Computed values

| Compound | Space group | System | Functional | Remark | Result |
|---|---|---|---|---|---|
| monoclinic Ga2O3 | - | Ga-site K (K_Ga), at the Ga site with 4 O neighbors (average distance 1.84 Å), spin moment 4 μB in the +2 charge state and 3 μB in the +1 charge state, with the +1 charge state in a metastable structure | HISS | the same atoms are lower as another defect; the spin is unsure; such values missed their lab check | FWHM at 0 K of the luminescence from electron capture by a centre of charge +2 0.58 eV |
| polar orthorhombic HfO2 | Pca2_1 | Hf-site Al adjacent to Hf-site Ta (Al_Hf–Ta_Hf), charge -1, spin 1/2, about C1 symmetry, nucleus: Al with 6 O at 1.89 to 2.10 Å, part of the defect, 3.73 Å from the atom with the most spin | PBEsol on HSE06 geometries | the electron may be partly the host's own | Voronoi spin population of the atom 0.000 electrons |
| O3 on the α-cristobalite SiO2(101) facet with 4.9 Cl atoms per nm² | - | coverage 0.61 per nm², reacted: O3Cl (with Cl from the surface, on Si) | rev-vdW-DF2//r2SCAN+rVV10 | not checked against measurements; other products may be lower | adsorption energy with surface reaction, referenced to the gas-phase molecule (exothermic negative) -0.44 eV |
| gas-phase reaction WOCl4 + HBr → WOBrCl3 + HCl | - | - | transition-state theory with Eckart tunneling on CCSD(T)//ωB97X-D3(BJ) | the same calculation in ωB97M-V missed its lab check on rates; its basis overbinds saddles with such heavy atoms, so the barrier is probably too low | log10 of the high-pressure-limit rate constant (cm³ molecule⁻¹ s⁻¹) at 100 °C -18.9; log10 of the high-pressure-limit rate constant (cm³ molecule⁻¹ s⁻¹) at 200 °C -17.7; log10 of the high-pressure-limit rate constant (cm³ molecule⁻¹ s⁻¹) at 300 °C -16.9; log10 of the high-pressure-limit rate constant (cm³ molecule⁻¹ s⁻¹) at 400 °C -16.3 |
| clean Si0.5Ge0.5(100)-p(2×2) with buckled dimers | - | C atom (in C2H5Zn; bonded to 3 H and C) of reacted ZnEt2 (split into C2H5Zn (on Ge) and C2H5 (on Si)), 0.82 nm⁻² coverage | r2SCAN+rVV10 | one random arrangement of the alloy; other products may be lower | minimum bond distance r_min(C–H) 1.09 Å; largest bonded C–H distance 1.10 Å; carbon–carbon bond length 1.53 Å; z − z(top heavy atom of the adsorbate-free surface) 2.2 Å |
| 2H-MoS2 | P63/mmc | C on S's site next to Se on S's site, 2H polytype, at the measured lattice, charge 0, C3v symmetry, local vibrational mode: the 3rd highest of 3, mostly of atoms other than the defect's C, 2-fold degenerate, in a phonon gap | r2SCAN | - | fraction of the mode's kinetic energy on a nearby Se atom 0.14; mode KE fraction on one Mo at 2.01 Å from defect C (higher of 2 values) 0.13; fraction of the mode's kinetic energy on a Mo atom 2.02 Å from the defect's C atom 0.13; fraction of the mode's kinetic energy on a Mo atom 2.01 Å from the defect's C atom (smaller fraction of 2 such atoms) 0.12; KE(defect C)/KE(mode) 0.02 |
| alpha-Al2O3 | - | W interstitial defect (W_i), spin-polarized, total moment 0 μB at charge state +4 and 1 μB at charge state +3 | HISS | the same atoms are lower as another defect; a lower electronic state was found; one charge is never the lowest (negative U); the spin is unsure; it has rearranged away from the named sites; such barriers missed their lab check, and real ones can be far lower | E_b,p (classical, CC diagram, q = +3 before capture) 1.16 eV; Marcus barrier for hole capture in charge state +3 1.10 eV |
| CH3OH(ads) → CH2OH(ads) + H(ads) on Mo(321) at an I precoverage of 6.3 nm⁻² | - | periodic surface cell of 1.11 square nanometres | rev-vdW-DF2 | not checked against measurements | ΔE_r (each adsorbed species calculated separately) -0.01 eV |
| Ag_i in amorphous Al2O3 | - | total charge 0, sample mean over the set of cells | r2SCAN | a learned potential made the glass; charge or spin leaves the guest in some cells | Bader charge of Ag at the transition state of migration 0.18 e; net spin moment at the transition state of migration 1 Bohr magnetons; nearest-neighbor distance of Ag at the transition state of migration 2.18 Å; saddle-point strain energy of the amorphous network during migration 3.47 eV |
| Ca/Ti co-substituted wurtzite GaN with cation-site fractions of 8.33% Ca and 8.33% Ti | - | uniform switching path through layered-hexagonal, (0001) film, ε_biax = -2%, one quasirandom Ga40Ca4Ti4N48 cell | PBEsol | not checked against measurements | ΔE_sw (switching barrier) 534.0 meV per formula unit; energy of the switched state relative to the initial state, with the dopant sites unchanged 6.4 meV per formula unit; P_s along c (ΔP/2) 135.8 μC/cm² |
| tetragonal ZrSiO4 | I4_1/amd | O-site F adjacent to Zr-site La (F_O–La_Zr), charge state -1, total spin 1/2, point group approx. Cs | DD-PBE0 on HSE06 geometries | this charge is never the stable one | total spin population on the F atoms 0.03 electrons; total spin population on the La atoms 0.00 electrons; total spin population on the O atoms 0.19 electrons; total spin population on the Si atoms 0.02 electrons; total spin population on the Zr atoms 0.76 electrons |
| cyclo[C(CHCHO)CHCHCHCH]* on Rh(100) | - | - | detailed balance with unit sticking on RPBE//rev-vdW-DF2 | the same calculation in rev-vdW-DF2 missed its lab check on binding energies | log10 of the thermal desorption rate constant k_des in s⁻¹ at 200 °C -8.0; log10 of the thermal desorption rate constant k_des in s⁻¹ at 300 °C -3.2; log10 of the thermal desorption rate constant k_des in s⁻¹ at 400 °C 0.2 |
| amorphous In-Ga-Zn-O (In:Ga:Zn = 1:3:6) | - | O atom (bonded to 1 Ga and 2 Zn; 3.53 Å from the defect) at an O vacancy holding one H (charge -1; as H on metal; the missing O was bonded to 1 Ga and 3 Zn; nearest metals Zn at 1.9 Å, Zn at 2.0 Å, Ga at 2.1 Å, Zn at 2.7 Å and Ga at 2.8 Å) | LAK on r2SCAN geometries | such values missed their lab check; a learned potential made the glass; metals trap two of the electrons, and in HSE06 such forms are almost never as stable as charge +1 | electric quadrupole coupling constant C_Q of the O-17 nucleus 4.53 MHz |
| zinc-blende SiC | - | Si-site P adjacent to a Si vacancy defect (P_Si–Vac_Si), 3C polytype, charge 0, spin 3/2, about Cs symmetry, nucleus: Si with 4 C at 1.83 to 1.92 Å, 4.91 Å from the atom with the most spin, mean of 2 alike | r2SCAN on HSE06 geometries | - | Voronoi spin population of the atom 0.005 electrons |
| surface reaction SiBrI(a) → SiI(a) + Br(a) on the Si termination of HfSi(210) (unit cell axes b < c < a) | - | - | harmonic transition-state theory on optB88-vdW//rev-vdW-DF2 | the same calculation in rev-vdW-DF2 missed its lab check on barriers | base-10 logarithm of the forward reaction rate constant in s⁻¹ at 200 °C 11.8; base-10 logarithm of the forward reaction rate constant in s⁻¹ at 300 °C 12.0; base-10 logarithm of the forward reaction rate constant in s⁻¹ at 400 °C 12.1; log10 of the reverse rate constant in s⁻¹ at 300 °C, per site at unit coverages 10.0 |
| vanadium-doped SiGe (F-43m) with a dopant concentration of 7.3×10²⁰ atoms/cm³ (3.12% of the silicon replaced) | - | ordered alloy supercell, periodic charge-neutral doping, pristine r2SCAN lattice constants, SOC not included | r2SCAN | not checked against measurements | mean position of the minority-spin V d resonance in the conduction band with respect to the valence band top 2.40 eV; bottom of the minority-spin vanadium d level in the conduction band above the valence band edge 1.57 eV; minority-spin V d CB-resonance top, E − E_VBM 3.24 eV; minority-spin V d-level occupancy in the CB 0.0 %; fraction on the vanadium atom of the minority-spin V d level in the conduction band 36 % |
| Si | - | Sb substitutional adjacent to a Te substitutional (Sb_Si–Te_Si), spin-polarized, total moment 1 μB at charge state +2 and 0 μB at charge state +1 | DD-r2SCAN + one-dimensional multiphonon theory with HSE06 coupling | it has rearranged away from the named sites; the pair isn't bound at some charges; one vibration describes it poorly; such values missed their lab check badly, and real capture can be far faster | hole-capture cross section of the +1 charge state at 300 K, direct multiphonon process 1.1e-16 cm² |
| interstitial O near the interface of monoclinic HfO2(001) on amorphous SiO2 | - | 5.2 Å into the amorphous SiO2 from interface 2, bonded to 1 O + 2 Si at charge +1, bonded to 2 Si at charge -2 | HSE06 | one site in one model; the defect moves or rebonds away from this site; not converged with the cell's size; this method missed its lab check; includes rebonding | mass-weighted distortion ΔQ (0/-2) 14.7 amu^½ Å |
| 3/4-ML F-covered GaN(0001) (ML = one F per top Ga) | - | top Ga atom (originally bonded to 3 N and 3 F) carrying 3 hfac (the surface has 3 F fewer), in-plane supercell area: 1.40 nm2 | r2SCAN+rVV10 | a state may be metastable; crowded by its periodic images; the polar slab has an unscreened field | Bader charge of the Ga atom 2.20 e; total ligand charge by Bader partitioning -2.12 e; outward relaxation of the Ga atom 2.72 Å; shortest bond length between the Ga atom and the surface 1.86 Å; number of unbroken bonds between the Ga atom and the surface 3 |
| bare rutile TiO2(110) | - | ordered monolayer of the phosphonic acid C11H23O3P (R-PO(OH)2 → RPO3H* + H*, R = undec-10-enyl, H* on a surface anion), surface density 3.49 molecules per nm², 2 in each cell | BEEF-vdW on rev-vdW-DF2 geometries | this kind of calculation missed its lab check; sensitive to the slab's thickness; such changes were mostly too negative; protons moved, so the layer isn't quite the equation's product | work function change upon coating (vacuum level shift, no band bending) -1.22 eV |
| rutile TiO2 with 2 Al_Ti and 1 V_O per 8-f.u. cell | - | most stable configuration found, (110)-oriented film coherently strained on IrO2, Cm symmetry, ideal rutile axes with a ≤ b | LDA | not checked against measurements; the film keeps a shear from its dopants' order | unit cell parameter a 4.415 Å; lattice parameter b 4.415 Å; c-axis lattice constant 3.140 Å |
| m-ZrO2 | - | Zr-site Mn (Mn_Zr), charge -2, spin 5/2, about C1 symmetry, nucleus: O with 2 Zr at 1.98 to 2.07 Å and 1 Mn at 2.12 Å, 2.12 Å from the atom with the most spin | HSE06 | - | p contribution to the site's PAW-sphere spin magnetisation 0.017 electrons |
| initially bare cubic TaN(100), after adsorbing 7.8 H per nm² | - | removal of one surface atom as NH3(g), 0.77 nm² cell | rev-vdW-DF2//r2SCAN+rVV10 | not checked against measurements; a rebuilt layer, which a real surface needn't reach; an upper bound; r2SCAN+rVV10's magnetism here may be an artefact; the starting surface has a lower form | lowest removal energy found among the sites, with any ligands supplied by the surface 2.90 eV |
| beta-Si3N4 | - | Si-site Pd (Pd_Si), charge -1, spin 3/2, about Cs symmetry, nucleus: N with 2 Si at 1.68 Å and 1 Pd at 1.95 Å, 1.95 Å from the atom with the most spin | HSE06 | the ground state is unsure | ¹⁴N Fermi contact hyperfine constant 13.3 MHz; nitrogen-14 anisotropic hyperfine parameter (A∥ − a)/2 -3.12 MHz; ¹⁴N nuclear quadrupole coupling constant -1.45 MHz; asymmetry parameter of the electric-field-gradient (EFG) tensor 0.68; Voronoi spin population of the atom 0.367 electrons; s-orbital spin population in the atom's PAW sphere 0.017 electrons |